Simulation summary

Crystal & Case & Functional & Remark & Ta 4f7/2 BE shift from the substrate signal [eV] \\
\hline
distorted cubic TaN(100) without adsorbates & surface Ta atom (bonded to H and 5 N; 0.6 Å below the adsorbate-free surface's top heavy atom; one of 3 alike) beside intact adsorbed Si2H6, coverage 0.65 per nm² & PBEsol ΔSCF on r2SCAN+rVV10 geometries & its lab check passed, but had no case like this; the thin slab distorts; the surface is metastable, as it has a lower form; the slab is probably too thin, so it may be 0.4 eV off; at best metastable, as a reacted form is lower & -0.29 \\